DFT results

crystal	space group	system	functional	remark	result	measured
Ti5In2Bi	I4/mmm	(100) surface, 6.3 Å film	r2SCAN	-	work function 4.1 eV	-
MgZrSb (magnesium zirconium antimonide)	I4/mmm	(001) surface plane, 14.7 Å thick film	MS-B86bl	doubtful: it includes the strain energy of another functional's geometry	E$_{surf}$ 0.5 J m⁻²	-
wurtzite ZnO	-	-	LDA	-	calculated max. energy gap near E$_{F}$ 0.726 eV; calculated E$_{LUMO}$ − E$_{HOMO}$ 0.726 eV	band gap = 3.2 eV (wurtzite)
ordered VW$_{0.5}$Mo$_{0.5}$Te$_{4}$	Pmm2	As$_{\mathrm{Te}}$ center (next to 2 Mo and 1 V), substitution level 1/16	r²SCAN+rVV10	-	density of electronic states g(E) within roughly 0.4 eV on either side of the Fermi level 0.471 states/eV per atom; net μ$_{spin}$ per cell 3.545 Bohr magnetons; maximum atom-resolved spin moment 1.312 Bohr magnetons	-
CuFeSb (copper iron antimonide)	P4/nmm	(100) surface plane, 3.8 Å thick film	r2SCAN	-	density of electronic states g(E) within roughly 0.2 eV on either side of the Fermi level 0.512 states/eV per atom; spin polarization near E$_{F}$ -22.03 %; maximum atom-resolved spin moment 3.074 Bohr magnetons	-
ordered ZnSnP$_{1.5}$Sb$_{0.5}$	C2	neutral Va$_{\mathrm{P}}$ center (site 1 of 2), supercell size: 32 atoms	HSE06	-	calculated max. energy gap near E$_{F}$ 0.629 eV; calculated E$_{LUMO}$ − E$_{HOMO}$ 0.000 eV	-
SnGeS3	P21/c	-	rev-vdW-DF2	-	effective mass of electrons 0.83 m_0	-
AgLi2AsTe4	I-42m	-	TM	doubtful: it includes the strain energy of another functional's geometry	formation energy per atom -0.3 eV atom⁻¹	-